Calculated properties

formula & symmetry & method & result \\
\hline
Ni$_8$Ga intermetallic & I4/mmm & r²SCAN & magnetic moment 0.46 Bohr magnetons per atom \\
Cs2CoF6 & Fm-3m & r2SCAN+U & average volume of cesium atoms by Bader partitioning 34.6 Å3; average volume of cobalt atoms by Bader partitioning 6.1 Å3; average volume of fluorine atoms by Bader partitioning 15.2 Å3 \\
YGe (yttrium germanide) & Pnma & r²SCAN & G 62.1 GPa; Young's modulus E 150 GPa; Poisson's ratio σ 0.21; ρ 5.91 g/cm3; inverse volume compressibility 85.5 GPa; universal anisotropy index (5G_V/G$_R$ + K$_V$/K$_R$ − 6) 0.27 \\
C12H12Cu2O4S4 & P21/c & HSE & calculated min. direct gap 2.90 eV; calculated E$_{gap}$ with SO coupling 2.86 eV \\
CuHfSnS$_3$ (copper hafnium tin sulfide) & Pmma & r2SCAN+rVV10 & per-atom electron population of the occupied Cu(3d) states 9.6; centroid of the occupied Cu 3d PDOS (E$_F$ = 0) -3.53 eV; per-atom electron population of the occupied Hf(5d) states 2.8; per-atom electron population of the occupied Sn(5s) states 1.8; centroid of the occupied Sn 5s PDOS (E$_F$ = 0) -6.64 eV; per-atom electron population of the occupied Sn(5p) states 1.9 \\
SrCa$_2$YSe$_4$ (strontium calcium yttrium selenide) & P2/m & r2SCAN+rVV10 & average Bader charge of Sr 1.43 e; average Bader charge of Ca 1.46 e; average Bader charge of Y 1.82 e; average Bader charge of Se -1.54 e \\
Sc8Hf2Zr & C2/m & r²SCAN & formation energy per atom 0.08 eV per atom \\
Pt$_2$MnIn intermetallic & Pmmn & r²SCAN & zz component of the Mn electric-field-gradient tensor in its principal axis system 0.79 ×10²¹ V/m²; EFG asymmetry (Mn) 0.78; magnitude of the Mn quadrupole coupling constant 6.33 MHz; maximum manganese nuclear quadrupole resonance (NQR) frequency 1.74 MHz; zz component of the In electric-field-gradient tensor in its principal axis system 1.11 ×10²¹ V/m²; EFG asymmetry (In) 0.53 \\
Cm$_2$Tc$_2$O$_7$ & Fd$\bar{3}$m & r²SCAN & energy above the hull (EAH) 0.0 meV atom⁻¹; cohesive energy per atom 6.22 eV per atom; ρ 9.45 g/cm3; net magnetic moment 0.00 μB per formula unit; E$_{form}$ (SOC) -2.571 eV per atom \\
Sc$_6$Au$_2$CO & Fm$\bar{3}$m & r²SCAN & μ_0M_s 0.11 T; DOS spin polarization at E$_F$ -67 % \\
(NH$_4$)$_2$TeBr$_6$ & Fm$\bar{3}$m & r2SCAN+rVV10 shifted to the HSE06 gap & direct absorption coefficient at 589 nm 0.00 per μm; ideal solar cell efficiency for a 0.5 μm thick absorber with direct absorption only 7.6 % \\
NaInGeTe4 & I-4 & r2SCAN+rVV10 & calculated band gap E$_g$ 1.14 eV \\